| Compound | Space group | Case | Functional | Remark | Result |
|---|---|---|---|---|---|
| Si(100) 2×1 with both atoms of every dimer bearing one F | - | etch step (*Si)2(*SiF)Si• + SF6(g) → (*Si)2(*SiF)SiF + SF5(g) (the dangling bond taking F from SF6), cell area 1.18 nm² | r2SCAN+rVV10 | - | zero-point correction to the activation barrier (from the adsorbed state) -0.08 eV; zero-point correction to the transition-state energy (relative to the separated reactants) -0.07 eV; zero-point correction to the adsorption energy before reaction 0.01 eV; zero-point correction to the reaction energy (from the separated reactants to the separated products) -0.08 eV |
| additional Sr atom in F-doped silica glass (SiOF) with 7% F | - | for q = +2, averaged over cells with only the lowest-energy site of each counted | r2SCAN | the glass is a bond-switching model | Bader charge of Sr 1.78 e; net spin moment 0 μB |
| wurtzite GaN | P6_3mc | (B_Ga + Mg_Ga) complex, C1-symmetric defect with net charge -1 | HSE06 at r2SCAN's lattice | - | bond length B-N (the shortest at the defect) 1.596 Å |
| dissociative electron attachment to gas-phase Mn(OH)(CO)3 producing Mn(OH)(CO)2⁻ and CO | - | - | B2GP-PLYP-D3(BJ)//ωB97X-D3(BJ) | not checked against measurements; the double hybrid and the other functionals disagree; a ground state's spin is unsure | thermochemical threshold energy at 0 K 1.13 eV |
| a-Ga-Zn-O (cation ratio Ga:Zn = 1:1) | - | Ga atom (neighbours O at 1.80, 1.83 and 1.87 Å; nearest metal Zn at 2.65 Å; 1.49 Å from the defect) with the most spin in its sphere at an O vacancy (charge +1; the missing O was bonded to 1 Ga and 2 Zn; nearest metals Ga at 1.5 Å, Zn at 2.1 Å, Zn at 2.2 Å, Ga at 2.9 Å and Ga at 3.2 Å) | r2SCAN | a learned potential made the glass; this form is never the stable one in HSE06 | net s spin on the atom (in its PAW sphere) 0.057 electrons; net p spin on the atom (in its PAW sphere) 0.079 electrons; net d spin on the atom (in its PAW sphere) 0.016 electrons |
| CH3C* → CH2C* + H* on the Si-terminated CoSi2(111) surface | - | - | optB88-vdW//rev-vdW-DF2 | not checked against measurements | reaction energy (each species adsorbed separately) 0.06 eV |
| surface reaction COH_ads → OH_ads + C_ads over Mo(321) | - | - | optB88-vdW//rev-vdW-DF2 | not checked against measurements | reaction energy (each species adsorbed separately) -1.81 eV |
| low-cristobalite SiO2 (101) facet terminated by single silanols at 4.9/nm² | - | C atom (in a molecule with no bond to the surface; bonded to H, O and C) of intact adsorbed benzaldehyde, adsorbed at an areal density of 0.61/nm² | HSE06 ΔSCF on r2SCAN+rVV10 geometries | its lab check passed, but had no case like this; less sure, as electrons probably drifted into a level that the hole pulls down | core-level C 1s binding energy (from the vacuum level of the adsorbate-free surface, calibrated to one measured line) 293.54 eV |
| a-InGaZnO4 at a low density of 4.75 g/cm³ | - | Ga atom (with a share of the trapped electrons; neighbours O at 1.89, 1.90 and 2.03 Å; nearest metal In at 2.71 Å; 2.91 Å from the defect) at an O vacancy holding one H (charge -1; as H on metal; the missing O was bonded to 2 Ga and 1 Zn; nearest metals Zn at 1.7 Å, Ga at 1.7 Å, Ga at 2.9 Å, Ga at 3.5 Å and In at 3.8 Å) | r2SCAN ΔSCF | not checked against measurements; a learned potential made the glass; metals trap two of the electrons, and in HSE06 such forms are almost never as stable as charge +1; without the cell's charged background, about 0.2 eV higher per unit of positive charge | core-level Ga 2p binding-energy shift (relative to its element's mean in the defect-free film) -0.65 eV |
| bare Cu(111) | - | C atom (in C2H6N; bonded to 3 H and N; one of 2 alike) of the adsorbed product of the step SiMe3(NMe2) → SiMe3* + NMe2*, coverage 1.14 per nm² | r2SCAN on r2SCAN+rVV10 geometries | the product may have lower forms | Bader charge of C (ground state) 0.33 e; Bader charge of C (with the core hole, counting its charge) -0.76 e; adsorbate's gain of Bader electrons with the core hole (which overstates the charge transfer) 0.55 |
| dissociation step MoO2(NH3)Cl(ad) → MoO2Cl(ad) + NH3(ad) on β-Mo2N(001) with mixed Mo/N termination | - | - | harmonic transition-state theory on optB88-vdW//rev-vdW-DF2 | the same calculation in rev-vdW-DF2 missed its lab check on barriers; DFT didn't follow the whole path | log10 of the forward rate constant in s⁻¹ (200 °C) 10.9; log10 of the forward rate constant in s⁻¹ (300 °C) 11.2; log10 of the forward rate constant in s⁻¹ (400 °C) 11.4 |
| reaction Ta(N(CH3)2)3(NH2)* + H* → Ta(N(CH3)2)2(NH2)* + HN(CH3)2* on N-terminated ε-TaN(10-11) | - | - | harmonic transition-state theory on RPBE//rev-vdW-DF2 | - | log10 of the forward rate constant in s⁻¹ (200 °C, per site at unit coverages) -7.6; log10 of the forward rate constant in s⁻¹ (300 °C, per site at unit coverages) -3.9; log10 of the forward rate constant in s⁻¹ (400 °C, per site at unit coverages) -1.3; log10 of the backward rate constant in s⁻¹ (300 °C, per site at unit coverages) -7.8 |
| pair of neutral Zn and Os atoms in vacuum | - | lowest potential curve found, separated-atom asymptote set to zero | scalar-relativistic ωB97M-V | not checked against measurements | interaction energy (0.35 Å apart) 7954.2 eV; interaction energy (0.4 Å apart) 5384.6 eV; interaction energy (0.45 Å apart) 3778.1 eV; interaction energy (0.5 Å apart) 2716.6 eV; interaction energy (0.6 Å apart) 1436.6 eV; interaction energy (0.7 Å apart) 780.5 eV |
| m-HfO2 | - | P_Hf center, charge state -1, off-center P, free-carrier scattering neglected, defect concentration 1×10²⁰ cm⁻³, directionally averaged | r2SCAN + T-matrix and Boltzmann transport | this method missed its lab check on dopants that give free carriers; the defect's scattering is probably a little low; the host's anharmonic force constants fit less well than usual | lattice thermal conductivity at 300 K (free paths limited by boundaries to 20 nm) 4.67 W/(m K); lattice thermal conductivity at 300 K (free paths limited by boundaries to 100 nm) 7.04 W/(m K); lattice thermal conductivity at 300 K (free paths limited by boundaries to 1000 nm) 9.72 W/(m K) |
| OsSi | Pm-3m | substitutional C (C_Si) in the off-centre configuration | RPBE | not checked against measurements | formation energy relative to that of C's most stable site (extreme Os-rich limit, where a native defect costs no energy) 0.00 eV; formation energy relative to that of C's most stable site (extreme Si-rich limit, where a native defect costs no energy) 1.73 eV; formation energy relative to that of C's most stable site (chemical potentials midway between their two extremes) 0.00 eV |
| gas-phase reaction Zr(NHMe)(NMe2)3 → ZrH(NMe2)3 + HN=CH2 | - | - | PBE0-D3(BJ) | not checked against measurements | reaction enthalpy at 298 K 207.6 kJ/mol; reaction entropy at 298 K and 1 bar 143 J/(mol K) |
| oxygen interstitial solute in the (101)[010] symmetric tilt grain boundary of the θ-CuAl2 phase | - | area per solute atom of 0.92 nm² | RPBE | not checked against measurements; a lower structure of the clean boundary exists | segregation energy from an interstitial site in bulk CuAl2 (negative if bound) (most stable site) -0.51 eV |
| beta-Si3N4 | - | Se_N center, N site with Si coordination number 3 and average bond distance 1.73 Å, supercell moment 1 μB for charge +2, 0 μB for charge +1, metastable atomic arrangement for charge +1 | DD-r2SCAN | such values missed their lab check | vertical emission energy if radiative (electron capture at charge +2) 5.28 eV; vertical photoionization energy (electron release from charge +1) 6.90 eV; vertical photoionization energy (hole release from charge +2) 1.67 eV |
| a-C:H with 36 at.% H (modeled as C96H54) | - | one N2 molecule, at the bottleneck of one cell, 25-membered C ring, centered 1.52 Å from the nearest atom of the unperturbed glass, shortest contact N–H 2.10 Å | rev-vdW-DF2 on r2SCAN+rVV10 geometries | not checked against measurements; the glass is a bond-switching model; for the intact gas, which may also react with the glass | barrier to permeation (highest point of the easiest path through the glass, relative to the free gas) 1.87 eV; barrier to diffusion (highest point of the easiest path through the glass, relative to the lowest site) 1.61 eV |
| hydrogenated amorphous SiCN with 39 atomic percent hydrogen (simulated as Si36N22C28H54) | - | one H2 molecule, bottleneck geometry for a single cell: centre to nearest atom of the empty glass 2.11 Å, shortest guest–glass separation H···H 1.90 Å | transition-state theory on r2SCAN+rVV10 | not checked against measurements; the glass is a bond-switching model; what the saddle joins is unconfirmed; the top is approximate, as no saddle converged; uncertain by an order of magnitude or more; a real film may be far more permeable | log10 of the permeability in mol/(m s Pa) (that cell's, dilute gas, 25 °C) -14.6; log10 of the permeability in mol/(m s Pa) (that cell's, dilute gas, 200 °C) -13.7; log10 of the permeability in mol/(m s Pa) (that cell's, dilute gas, 400 °C) -13.2 |
| the aqueous equilibrium [CaCl(H2O)6]⁺ ⇌ [CaCl(OH)(H2O)5] + H⁺ | - | - | r2SCAN-D4/SMD//B3LYP-D4 with no outer waters and a literature proton hydration energy | the same calculation in ωB97M-V/SMD missed its lab check; the method's mean absolute error on like measurements is 4.0 log units | pKa at 25 °C 14.5 |
| non-crystalline In–Ga–Zn oxide with [In]:[Ga]:[Zn] = 1:1:2 | - | O atom (bonded to 1 In and 2 Ga; 3.52 Å from the defect) at an O vacancy holding one H (charge +1; as H on metal; the missing O was bonded to 1 In, 1 Ga and 2 Zn; nearest metals Zn at 1.9 Å, Zn at 1.9 Å, In at 2.3 Å, Ga at 2.9 Å and Ga at 3.6 Å) | r2SCAN | not checked against measurements; a learned potential made the glass; without the cell's charged background, about 0.2 eV higher per unit of positive charge; with the core hole its sign may differ | initial-state O 1s binding-energy shift (relative to its element's mean in the defect-free film) -0.19 eV; initial-state O 1s binding-energy shift (relative to the same atom without the defect) 0.22 eV |
| the reaction P2* → 2 P* on Si-terminated MnP-type RhSi(011) (axes b < a < c) | - | - | optB88-vdW//rev-vdW-DF2 | not checked against measurements | reaction energy (each species adsorbed separately) -0.05 eV |
| a-In-Zn-O (cation ratio In:Zn = 1:1) | - | In atom (with a share of the trapped electrons; neighbours O at 2.08, 2.15, 2.26 and 2.31 Å; nearest metal In at 2.87 Å; 2.76 Å from the defect) at interstitial H (charge -1; as a hydroxyl; nearest metals Zn at 2.5 Å, Zn at 2.6 Å, Zn at 2.7 Å, In at 2.8 Å and Zn at 3.0 Å) | LAK ΔSCF on r2SCAN geometries | not checked against measurements; a learned potential made the glass; it may ionize in a larger cell; metals trap two of the electrons, and in HSE06 such forms are almost never as stable as charge +1; includes a lasting rearrangement of the glass; without the cell's charged background, about 0.2 eV higher per unit of positive charge | core-level In 3d binding-energy shift (relative to its element's mean in the defect-free film) -0.90 eV |
| tetragonal rutile SnO2 | - | Va_O center, charge +1, spin 1/2, about C2v symmetry, nucleus: Sn with 6 O at 2.06 to 2.08 Å, 3.76 Å from the atom with the most spin, mean of 2 alike | HSE06 | the isotropic part lacks core polarization | isotropic ¹¹⁹Sn hyperfine coupling a -169 MHz; axial ¹¹⁹Sn hyperfine coupling b (A∥ = a + 2b) -0.61 MHz |
| MgO | Fm-3m | In on Mg's site, charge +1, no free-carrier scattering, 1e20 defects/cm³ | HSE06 (partly with r2SCAN force constants) + T-matrix and Boltzmann transport | the same calculation in r2SCAN missed its lab check on dopants that give free carriers; the defect's scattering is probably a little low | mean phonon-defect scattering rate from the force-constant change alone (2 THz) 0.051 ns⁻¹; mean phonon-defect scattering rate from the force-constant change alone (3 THz) 0.30 ns⁻¹; mean phonon-defect scattering rate from the force-constant change alone (4 THz) 1.1 ns⁻¹; mean phonon-defect scattering rate from the force-constant change alone (6 THz) 5.8 ns⁻¹; mean phonon-defect scattering rate from the force-constant change alone (8 THz) 26 ns⁻¹; mean phonon-defect scattering rate from the force-constant change alone (12 THz) 150 ns⁻¹ |
| a-In-Zn-O (cation ratio In:Zn = 1:3) | - | O atom (bonded to 2 In and 2 Zn at 1.90 to 2.57 Å), pristine, quenched model 3 | r2SCAN with semicore states | such values missed their lab check; a learned potential made the glass | quadrupole coupling C_Q of ¹⁷O 2.15 MHz |
| SiO2 on the polar faces of 4H-SiC | - | mean line of the regular C atoms inside the 4H-SiC in a stack | r2SCAN ΔSCF on HSE06 geometries | one small model of the interface | core-level C 1s binding energy (from the valence band maximum of 4H-SiC, calibrated to one measured line) 281.81 eV |
| AlCl3 adsorbed on Si0.5Ge0.5(100), with OH on each dimer's Si and H on its Ge, on alternate sides of the row | - | coverage 0.82 per nm², intact | ωB97M-V//r2SCAN+rVV10 | not checked against measurements; one random arrangement of the alloy; counts from the monomer, though the vapour can be largely dimers | adsorption energy (negative if bound) -1.96 eV |
| an As dangling bond (backed by one Al, one Ga and one In) near the interface of Al2O3 on As-terminated In0.5Ga0.5As(001) | - | 1.0 Å into the In0.5Ga0.5As from interface 2, the lower As-terminated (001) face of In0.5Ga0.5As against Al2O3, total charge 0, reaction: As-H + H2O → As-OH + H2 | r2SCAN | one path at one site in one model; an end point may not be fully relaxed; the end is hardly a minimum; the path dips below its start; not checked against measurements | reaction energy (final less initial state) 1.10 eV |
| gas-phase ion-pair formation e⁻ + SbCl2(SMe) → SbCl2⁺ + SMe⁻ + e⁻ | - | - | r2SCAN-D4//ωB97X-D3(BJ) | not checked against measurements | thermochemical threshold energy at 0 K 9.09 eV |
| HfO2:Sc (Pca2₁, 6.25% cation-site substitution, 1.56% of O sites vacant for charge balance) | - | (111) film, -2% biaxial strain, Hf30Sc2O63 SQS cell, single domain, axis 1 = long axis, axis 3 ∥ P (fluorite reference) | r2SCAN | not checked against measurements | piezoelectric constant d33,f of a clamped film (along its normal) -2.42 pm/V |